Relaxed structures from a DFT study of Sc on Zr's site next to Si on Zr's site in ZrO2 (P21/c)

They can include metastable forms and reference structures, such as a clean host or a free molecule. Learned potentials proposed many of the starting structures, and made any amorphous part.

A periodic cell (O96ScSiZr46, charge -1), relaxed in HSE06:
144
Lattice="-4.2653 -10.3944 -5.2491 4.2653 -10.3944 5.2491 -11.1837 5.1972 5.2491" pbc="T T T"
Zr -3.364 -10.182 -3.718
O -4.959 -9.077 -2.724
O -4.505 -11.739 -2.5
O -4.467 -6.558 -2.503
O -2.594 -14.674 -1.861
O -2.62 -9.487 -1.864
O -7.76 -9.5 -1.829
O -2.598 -4.308 -1.843
Zr -6.05 -10.621 -1.517
Zr -6.035 -5.412 -1.53
Zr -3.805 -13.213 -1.09
Zr -8.955 -8.016 -1.112
Zr -3.795 -8.031 -1.093
O -7.269 -12.099 -0.78
O -2.194 -12.028 -0.762
O -12.419 -6.893 -0.798
O -7.261 -6.889 -0.773
O -2.121 -6.865 -0.766
O -2.13 -17.206 -0.707
O -0.339 -8.98 -0.349
O -10.51 -3.929 -0.161
O -0.193 -19.521 -0.069
O -0.223 -14.352 -0.125
O -5.382 -14.331 -0.129
O -10.523 -9.13 -0.14
O -5.366 -9.129 -0.104
O -5.375 -3.932 -0.118
O -0.231 -3.928 -0.132
O -4.947 -11.66 0.13
O -10.077 -6.461 0.093
O -4.924 -6.468 0.123
O -3.023 -13.913 0.771
O -8.197 -8.689 0.788
O -2.996 -8.733 0.771
O -13.311 -3.523 0.775
O -8.185 -3.505 0.769
O -3.037 -3.517 0.809
Zr -1.266 -7.651 1.029
Zr -1.318 -17.981 1.122
Zr -6.498 -12.776 1.101
Zr -1.293 -12.733 1.09
Zr -11.648 -7.569 1.082
Zr -6.49 -7.574 1.1
Zr -11.638 -2.382 1.083
Zr -6.491 -2.383 1.118
Zr -1.348 -2.372 1.086
Zr -4.224 -15.36 1.516
Zr 0.896 -15.379 1.52
Zr -9.397 -10.154 1.54
Zr -4.242 -10.176 1.532
Zr -9.392 -4.984 1.498
Zr -4.224 -5.001 1.523
Zr 0.908 -4.966 1.513
Zr -4.244 0.215 1.523
O -7.699 -11.285 1.839
O -12.85 -6.123 1.847
O -7.689 -6.104 1.849
O -2.536 -6.135 1.831
O -2.557 -16.524 1.875
O -2.575 -11.314 1.854
O -7.726 -0.925 1.869
O -2.566 -0.91 1.861
Si 1.413 -9.77 1.955
O -0.189 -9.258 2.28
O -10.93 -3.874 2.424
O -5.811 -14.262 2.486
O -0.67 -14.335 2.478
O -5.814 -9.066 2.518
O -10.986 -9.045 2.497
O -5.813 -3.872 2.508
O -0.664 -3.896 2.489
O -5.82 1.324 2.463
O -5.369 -16.934 2.73
O -0.245 -6.622 2.74
O -10.491 -6.52 2.694
O -10.52 -1.341 2.746
O -0.337 -11.879 2.829
O -10.517 -11.709 2.754
O -5.37 -11.724 2.752
O -5.363 -6.54 2.753
O -5.385 -1.338 2.773
O -8.633 -14.706 3.409
O -3.477 -14.675 3.403
O -8.652 -9.486 3.424
O -3.428 -9.442 3.368
O -8.628 -4.286 3.403
O -3.488 -4.31 3.415
O -8.651 0.912 3.398
O 1.9 -9.292 3.454
Zr -6.932 -15.818 3.707
Zr -1.764 -10.689 3.706
Zr -12.078 -10.602 3.735
Zr -6.956 -10.597 3.73
Zr -12.069 -5.42 3.737
Zr -6.933 -5.409 3.722
Zr -1.789 -5.433 3.697
Zr -12.087 -0.218 3.723
Zr -6.966 -0.235 3.732
Zr -4.692 -13.209 4.139
Zr -9.877 -2.844 4.115
Zr -9.875 2.398 4.135
Zr -9.848 -13.232 4.158
Zr 0.479 -13.222 4.153
Zr -9.891 -7.954 4.16
Zr -4.695 -8.025 4.152
Zr 0.49 -7.964 4.186
Zr -4.694 -2.827 4.153
O -8.139 -12.099 4.451
O -3.005 -12.061 4.496
O 2.156 -12.086 4.489
O -8.156 -6.869 4.489
O -3.006 -6.879 4.479
O -8.158 -1.705 4.517
O -1.079 -9.118 5.017
O -6.293 -9.093 5.145
O -6.28 -3.922 5.13
O -11.037 -6.529 5.244
O -10.945 -11.675 5.374
O -0.669 -11.656 5.416
O -5.811 -11.64 5.367
O -0.651 -6.462 5.362
O -5.833 -6.449 5.377
O -5.814 -1.263 5.394
O -10.941 -1.245 5.366
O -10.916 3.901 5.397
O -3.914 -8.729 6.01
O 1.225 -8.702 6.045
O -3.939 -3.506 6.037
O -9.069 1.667 6.004
O -9.111 -8.647 6.07
O -9.157 -3.525 6.105
Zr -2.231 -7.571 6.333
Zr -7.462 -7.506 6.365
Zr -7.347 -2.356 6.376
Zr -5.157 -10.158 6.776
Zr -5.157 -4.976 6.782
O -8.574 -11.298 7.081
O -3.45 -6.124 7.088
O -8.825 -5.917 7.104
O -8.601 -0.936 7.125
O -6.725 -9.044 7.742
O -6.667 -3.829 7.746
O -6.336 -6.524 7.962
Sc -7.751 -5.431 9.064

A periodic cell (O96ScSiZr46, charge -1), relaxed in DD-r2SCAN (20.6% exact exchange):
144
Lattice="-4.2734 -10.3983 -5.2344 4.2734 -10.3983 5.2344 -11.1317 5.1992 5.2344" pbc="T T T"
Zr -3.368 -10.188 -3.705
O -4.959 -9.076 -2.709
O -4.492 -11.742 -2.497
O -4.454 -6.559 -2.501
O -2.609 -14.702 -1.835
O -7.76 -9.523 -1.803
O -2.63 -9.509 -1.838
O -2.611 -4.328 -1.818
Zr -6.036 -10.617 -1.51
Zr -6.021 -5.407 -1.523
Zr -3.798 -13.211 -1.086
Zr -8.934 -8.012 -1.107
Zr -3.788 -8.026 -1.089
O -7.233 -12.123 -0.795
O -2.169 -12.056 -0.781
O -12.368 -6.916 -0.813
O -7.226 -6.912 -0.788
O -2.104 -6.883 -0.778
O -2.108 -17.235 -0.721
O -0.342 -8.986 -0.336
O -10.485 -3.929 -0.152
O -0.2 -19.527 -0.064
O -0.228 -14.354 -0.119
O -5.375 -14.335 -0.12
O -10.499 -9.135 -0.132
O -5.357 -9.132 -0.095
O -5.364 -3.931 -0.112
O -0.236 -3.931 -0.124
O -4.922 -11.661 0.126
O -10.039 -6.459 0.089
O -4.901 -6.466 0.119
O -3.025 -13.895 0.788
O -8.186 -8.667 0.807
O -2.998 -8.714 0.787
O -13.286 -3.499 0.793
O -8.171 -3.482 0.785
O -3.039 -3.493 0.827
Zr -1.259 -7.656 1.033
Zr -1.307 -17.99 1.121
Zr -6.473 -12.783 1.1
Zr -1.278 -12.74 1.088
Zr -11.607 -7.576 1.08
Zr -6.464 -7.58 1.099
Zr -11.597 -2.387 1.082
Zr -6.464 -2.384 1.112
Zr -1.336 -2.374 1.085
Zr -4.206 -15.367 1.514
Zr 0.9 -15.387 1.517
Zr -9.365 -10.163 1.535
Zr -4.225 -10.183 1.53
Zr -9.359 -4.987 1.493
Zr -4.207 -5.004 1.52
Zr 0.909 -4.973 1.512
Zr -4.227 0.212 1.521
O -7.653 -11.264 1.817
O -2.542 -11.296 1.831
O -12.789 -6.102 1.823
O -7.643 -6.082 1.825
O -2.505 -6.114 1.812
O -7.682 -0.905 1.849
O -2.534 -0.886 1.84
O -2.526 -16.507 1.853
Si 1.408 -9.782 1.956
O -0.192 -9.267 2.284
O -10.896 -3.874 2.426
O -5.791 -14.262 2.488
O -0.662 -14.334 2.478
O -5.794 -9.065 2.52
O -10.951 -9.046 2.495
O -5.791 -3.868 2.507
O -0.659 -3.892 2.49
O -5.801 1.328 2.465
O -5.334 -16.94 2.719
O -10.468 -11.716 2.741
O -5.335 -11.726 2.74
O -0.224 -6.623 2.729
O -10.442 -6.525 2.683
O -5.329 -6.541 2.741
O -10.472 -1.343 2.735
O -0.305 -11.878 2.811
O -5.349 -1.337 2.758
O -8.612 -14.732 3.42
O -3.468 -14.699 3.414
O -8.63 -9.51 3.435
O -3.413 -9.459 3.374
O -8.602 -4.304 3.41
O -3.48 -4.33 3.426
O -8.628 0.892 3.409
O 1.886 -9.324 3.458
Zr -6.894 -15.817 3.699
Zr -1.73 -10.68 3.687
Zr -12.025 -10.599 3.726
Zr -6.92 -10.594 3.723
Zr -12.015 -5.414 3.729
Zr -6.896 -5.405 3.713
Zr -1.768 -5.426 3.691
Zr -12.035 -0.212 3.715
Zr -6.929 -0.229 3.723
Zr -9.805 -13.231 4.147
Zr -4.66 -13.204 4.129
Zr 0.497 -13.218 4.141
Zr -9.844 -7.951 4.149
Zr -4.667 -8.021 4.144
Zr -9.832 -2.841 4.108
Zr -4.665 -2.821 4.143
Zr -9.83 2.405 4.125
Zr 0.505 -7.961 4.178
O -8.08 -12.124 4.42
O -2.96 -12.078 4.464
O 2.187 -12.106 4.459
O -8.099 -6.89 4.46
O -2.965 -6.898 4.453
O -8.105 -1.723 4.493
O -1.062 -9.117 5.012
O -6.263 -9.096 5.139
O -6.248 -3.925 5.124
O -10.973 -6.52 5.233
O -5.765 -11.64 5.348
O -0.62 -6.458 5.344
O -10.882 -1.245 5.349
O -10.884 -11.674 5.355
O -0.633 -11.654 5.391
O -5.787 -6.448 5.359
O -5.77 -1.262 5.373
O -10.855 3.908 5.377
O -3.893 -8.71 6.013
O 1.23 -8.682 6.05
O -3.92 -3.482 6.042
O -9.032 1.688 6.008
O -9.076 -8.631 6.071
O -9.121 -3.516 6.11
Zr -2.196 -7.577 6.317
Zr -7.416 -7.512 6.351
Zr -7.302 -2.364 6.359
Zr -5.116 -10.165 6.759
Zr -5.116 -4.982 6.766
O -8.503 -11.278 7.044
O -3.396 -6.102 7.053
O -8.765 -5.909 7.07
O -8.536 -0.92 7.091
O -6.681 -9.042 7.728
O -6.63 -3.833 7.734
O -6.277 -6.525 7.936
Sc -7.687 -5.426 9.037

A periodic cell (O96ScSiZr46, charge -1), relaxed in r2SCAN:
144
Lattice="-4.2817 -10.4501 -5.2588 4.2817 -10.4501 5.2588 -11.1779 5.2251 5.2588" pbc="T T T"
Zr -3.378 -10.234 -3.724
O -4.977 -9.119 -2.723
O -4.501 -11.801 -2.507
O -4.464 -6.592 -2.511
O -2.617 -14.78 -1.838
O -7.786 -9.574 -1.806
O -2.639 -9.561 -1.841
O -2.618 -4.353 -1.822
Zr -6.053 -10.675 -1.515
Zr -6.038 -5.438 -1.528
Zr -3.812 -13.282 -1.093
Zr -8.966 -8.057 -1.115
Zr -3.803 -8.071 -1.096
O -7.257 -12.186 -0.804
O -2.174 -12.12 -0.79
O -12.411 -6.954 -0.822
O -7.25 -6.95 -0.798
O -2.11 -6.921 -0.788
O -2.114 -17.327 -0.732
O -0.346 -9.033 -0.336
O -10.526 -3.949 -0.154
O -0.204 -19.627 -0.066
O -5.397 -14.408 -0.122
O -0.234 -14.426 -0.121
O -10.539 -9.181 -0.134
O -5.38 -9.179 -0.097
O -5.386 -3.952 -0.114
O -0.24 -3.951 -0.126
O -4.936 -11.718 0.128
O -10.071 -6.491 0.091
O -4.915 -6.498 0.121
O -3.037 -13.96 0.797
O -3.01 -8.753 0.797
O -8.217 -8.707 0.815
O -13.335 -3.512 0.803
O -8.201 -3.495 0.794
O -3.051 -3.506 0.836
Zr -1.262 -7.691 1.04
Zr -1.311 -18.075 1.128
Zr -6.495 -12.842 1.107
Zr -1.282 -12.8 1.095
Zr -11.648 -7.609 1.087
Zr -6.487 -7.613 1.106
Zr -11.638 -2.393 1.089
Zr -6.486 -2.391 1.12
Zr -1.34 -2.381 1.092
Zr 0.899 -15.46 1.522
Zr -4.225 -15.438 1.519
Zr -9.402 -10.208 1.54
Zr -4.244 -10.229 1.535
Zr -9.395 -5.007 1.498
Zr -4.225 -5.024 1.525
Zr 0.909 -4.993 1.517
Zr -4.246 0.219 1.525
O -7.682 -11.317 1.82
O -2.551 -11.348 1.834
O -12.835 -6.127 1.826
O -7.672 -6.109 1.829
O -2.516 -6.141 1.814
O -2.545 -0.887 1.843
O -2.536 -16.584 1.855
O -7.711 -0.905 1.853
Si 1.412 -9.831 1.966
O -0.197 -9.31 2.292
O -10.941 -3.893 2.437
O -0.671 -14.402 2.489
O -5.818 -14.332 2.498
O -10.996 -9.09 2.506
O -5.822 -9.109 2.529
O -5.819 -3.887 2.518
O -0.667 -3.91 2.5
O -5.827 1.336 2.475
O -5.353 -17.025 2.732
O -0.226 -6.657 2.743
O -10.479 -6.557 2.697
O -10.509 -1.351 2.749
O -0.302 -11.934 2.823
O -10.505 -11.776 2.755
O -5.354 -11.785 2.754
O -5.348 -6.575 2.756
O -5.368 -1.344 2.772
O -8.647 -14.808 3.442
O -3.485 -14.775 3.435
O -3.433 -9.511 3.396
O -3.497 -4.355 3.447
O -8.638 -4.33 3.43
O -8.664 0.893 3.43
O -8.666 -9.56 3.455
O 1.887 -9.381 3.481
Zr -6.922 -15.9 3.718
Zr -12.07 -10.657 3.745
Zr -6.948 -10.65 3.742
Zr -1.741 -10.737 3.706
Zr -1.777 -5.458 3.71
Zr -12.06 -5.445 3.748
Zr -6.923 -5.436 3.732
Zr -12.08 -0.218 3.735
Zr -6.957 -0.235 3.743
Zr -4.684 -13.274 4.146
Zr -9.874 -2.86 4.126
Zr -9.873 2.413 4.142
Zr -9.847 -13.301 4.165
Zr 0.493 -13.289 4.159
Zr -4.691 -8.066 4.161
Zr -9.888 -7.996 4.165
Zr 0.499 -8.007 4.193
Zr -4.689 -2.84 4.16
O -8.114 -12.188 4.436
O 2.192 -12.17 4.475
O -2.976 -12.143 4.48
O -8.134 -6.928 4.476
O -2.981 -6.936 4.468
O -8.14 -1.735 4.509
O -1.076 -9.164 5.034
O -6.28 -3.945 5.146
O -6.295 -9.143 5.162
O -11.014 -6.551 5.261
O -10.926 -11.731 5.381
O -5.788 -11.697 5.374
O -0.639 -11.712 5.417
O -5.813 -6.48 5.386
O -0.625 -6.49 5.369
O -10.925 -1.25 5.375
O -5.794 -1.268 5.399
O -10.896 3.929 5.404
O -3.915 -8.75 6.046
O -9.073 1.701 6.042
O -9.117 -8.672 6.103
O 1.226 -8.722 6.083
O -9.159 -3.531 6.141
O -3.942 -3.496 6.075
Zr -2.21 -7.609 6.349
Zr -7.452 -7.542 6.383
Zr -7.334 -2.371 6.391
Zr -5.146 -10.21 6.788
Zr -5.146 -5.002 6.795
O -8.543 -11.33 7.072
O -3.416 -6.128 7.08
O -8.801 -5.94 7.099
O -8.574 -0.92 7.118
O -6.719 -9.085 7.762
O -6.668 -3.851 7.77
O -6.307 -6.557 7.976
Sc -7.722 -5.46 9.083
